the MgBa₂P₂ (100) surface [Cmc2₁, no. 36] (slab thickness = 4.4 Å) was studied in PET-OMat-S (machine-learned potential), where its surface energy equals 0.50 J/m2.
Within SOGGA, Ga₆As₄PSb [P1, no. 1] (remark: doubtful: it includes the strain energy of another functional's geometry) is found to have an energy of mixing from Ga6P5Sb and Ga6As5Sb in the Cm structure of 7.611 meV/atom.
Neutral antisite Mg on the Ti sublattice in Ti₄MgO₈ [I4̄m2, no. 119] (26-atom supercell) was studied in PBEsol+DMFT (remark: doubtful: the result may have an error that comes from the set-up or the analysis), where its largest lasting moment of a d shell in the paramagnet equals 0.060 μB and its largest instantaneous moment of a d shell equals 1.134 μB.
The (001) surface of Mg2NF [I41/amd] (5.0 Å film) was studied in r²SCAN, where its surface energy equals 0.99 J/m2.
Within r2SCAN-L, Hf2Mn3Ge4 [Fmmm] is found to have a net magnetic moment of 0.58 μB/atom.
Within r²SCAN, the Fe₂Sr₂BaO₆ (101) surface [I4/mmm, no. 139] (slab thickness = 7.6 Å) (remark: not the ground state) is found to have an ionization energy of 3.53 eV.
the RuCs₄O₄ (100) surface [I4/m, no. 87] (slab thickness = 17.0 Å) was studied in r2SCAN+D3(BJ) (remark: not the ground state; doubtful: it includes the strain energy of another functional's geometry), where its surface energy equals 0.47 J/m2.
TlOsO₃ [R3̄, no. 148] was studied in GGA-PBEsol, where its volume equals 16.4 Å³/atom.
In₄Ti₁₅ScC₈P₄ [P3m1, no. 156] was studied in r²SCAN, where its lattice constant a equals 6.344 Å and its lattice constant c equals 12.87 Å.
Within r²SCAN, Li at the Pd position (site 3 of 3) in CuPd₂Y₃ [P3̄m1, no. 164] (1 of 12 replaced) is found to have a density of states within about 0.4 eV of the Fermi level of 0.633 states/eV per atom.
Within GGA-PBEsol, the (100) surface of In5N2P2Sb [I-4m2] (3.9 Å film) is found to have a mean distance to the nearest neighbour of 2.266 Å, a distance between the film's outermost nuclei of 8.378 Å and a shortest distance between two atoms of 2.036 Å.
Within LDA, Nb₅Ta₂ [R3̄m, no. 166] is found to have a density of states within about 0.2 eV of the Fermi level of 1.451 states/eV per atom.
the Ga₂Cu₄Au₅ (100) surface [C2/m, no. 12] (slab thickness = 8.5 Å) was studied in optB88-vdW, where its density of states within about 0.2 eV of the Fermi level equals 0.285 states/eV per atom.
the scheelite-type BiLiF₄ (001) surface (slab thickness = 8.4 Å) was studied in r²SCAN, where its calculated smallest direct gap equals 5.059 eV.
PtTi [P4/mmm, no. 123] was studied in r²SCAN, where its density of states within about 0.4 eV of the Fermi level equals 0.946 states/eV per atom.
Within r²SCAN, the MnFrBr₃ (101̄0) surface [P6₃/mmc, no. 194] (slab thickness = 13.2 Å) (remark: not the ground state) is found to have a net magnetic moment of 1.00 μB/atom.